{"compound": "TaRhP", "space_group": "Pnma, orthorhombic", "method": "r²SCAN+rVV10", "elongation of the crystal's equilibrium form": 1.08, "ECS flatness": 1.01, "Wulff area fraction of the main facet family [%]": 39, "average surface energy of the equilibrium crystal shape [J/m^2]": 2.099, "formation energy at a particle size of 5 nm [eV per atom]": -0.644, "Wulff crystal sphericity": 0.94}
{"compound": "La5Sb3", "space_group": "P63/mcm, hexagonal", "method": "r²SCAN+rVV10", "elongation of the crystal's equilibrium form": 1, "ECS flatness": 1.11, "Wulff area fraction of the main facet family [%]": 30, "average surface energy of the equilibrium crystal shape [J/m^2]": 0.968, "formation energy at a particle size of 5 nm [eV per atom]": -0.942, "Wulff crystal sphericity": 0.97}
{"compound": "AgAu", "space_group": "R-3m", "method": "r²SCAN+rVV10", "elongation of the crystal's equilibrium form": 1.05, "ECS flatness": 1, "average surface energy of the equilibrium crystal shape [J/m^2]": 1.27, "formation energy at a particle size of 5 nm [eV per atom]": 0.115, "Wulff crystal sphericity": 0.94}
{"compound": "Ag3AsSe3", "space_group": "R3c, rhombohedral", "method": "r²SCAN+rVV10", "remark": "with most of the surface rearranged", "elongation of the crystal's equilibrium form": 1}
{"compound": "Ba5La3Ga4O16", "space_group": "P1", "method": "r²SCAN+rVV10", "elongation of the crystal's equilibrium form": 1.02, "ECS flatness": 1.109, "Wulff area fraction of the main facet family [%]": 14, "average surface energy of the equilibrium crystal shape [J/m^2]": 1.06, "formation energy at a particle size of 5 nm [eV per atom]": -2.766, "Wulff crystal sphericity": 0.95}
{"compound": "YCrO3", "space_group": "Pnma", "method": "r²SCAN+rVV10", "elongation of the crystal's equilibrium form": 1, "ECS flatness": 1.03, "average surface energy of the equilibrium crystal shape [J/m^2]": 1.992, "formation energy at a particle size of 5 nm [eV per atom]": -3.101}
{"compound": "BiSb2Te4", "space_group": "R-3m, rhombohedral", "method": "r²SCAN+rVV10", "elongation of the crystal's equilibrium form": 1, "ECS flatness": 1.69, "Wulff area fraction of the main facet family [%]": 33, "average surface energy of the equilibrium crystal shape [J/m^2]": 0.281, "formation energy at a particle size of 5 nm [eV per atom]": -0.020, "Wulff crystal sphericity": 0.90}
{"compound": "Ti3GeC2", "space_group": "P63/mmc", "method": "r²SCAN", "elongation of the crystal's equilibrium form": 1.34, "ECS flatness": 1, "Wulff area fraction of the main facet family [%]": 43, "average surface energy of the equilibrium crystal shape [J/m^2]": 2.29, "formation energy at a particle size of 5 nm [eV per atom]": -0.725, "Wulff crystal sphericity": 0.93}